Computed values

(100)-oriented LaCuS2 surface [Pnma, no. 62], 14.3 Å thick film; r²SCAN; electron affinity: 3.14 eV
(110)-oriented magnesium germanium nitride surface [I-42d, no. 122], 6.6 Å thick film; rMS-RPBEl; electron affinity: 3.07 eV
(11-20)-oriented Cd3ZnS3Te surface [P3m1, no. 156], 4.1 Å thick film; HSE06; electron affinity: 3.17 eV
(110)-oriented rutile magnesium fluoride surface [P4_2/mnm, no. 136], 16.4 Å thick film; HISS; electron affinity: 1.96 eV
(110)-oriented SrCaSi surface [F-43m, no. 216], 12.9 Å thick film; vdW-DF-C09; electron affinity: 2.14 eV
(010)-oriented In4PAs3 surface [Cm, no. 8], 10.7 Å thick film; rMS-RPBEl; electron affinity: 3.92 eV
(0001)-oriented NiGeO3 surface [R-3, no. 148], 4.5 Å thick film; HISS; electron affinity: 1.80 eV
(010)-oriented LaCuO3 surface [Pbcm, no. 57], 6.3 Å thick film; WC; electron affinity: 4.08 eV
Zr4SnSe10 [C2/m, no. 12], 2D form, 1-layer; HSE06+D3; electron affinity: 5.23 eV
Fr2TeS2 [Cmc21], (110) surface, 19.2 Å film; GGA-PBEsol; electron affinity: 2.35 eV
(110)-oriented SnSi2Ge3 surface [C2/m, no. 12], 7.9 Å thick hydrogen-passivated film; LAK; electron affinity: 3.23 eV
(11-20)-oriented B4 magnesium sulfide surface, 10.1 Å thick film; r²SCAN; electron affinity: 2.61 eV
W2SeTe3 [Cm, no. 8], 2D form, number of layers: 2; r2SCAN+SOC (remark: doubtful); electron affinity: 3.54 eV
(100)-oriented In2BP3 surface [I-4m2, no. 119], 7.5 Å thick film; r²SCAN; electron affinity: 4.60 eV
(010)-oriented BaPdCl4 surface [Pbcn, no. 60], 18.6 Å thick film; HSE06; electron affinity: 3.77 eV
(010)-oriented BaPb4Se5 surface [Immm, no. 71], 6.2 Å thick film; HSE06; electron affinity: 2.71 eV